Computed values

Compound, Symmetry, Method, Largest ωLO among the polar modes [cm^-1]
Ba4ZrO6, R-3c, r2SCAN, 520
post-aragonite SrCO3, -, r2SCAN, 1557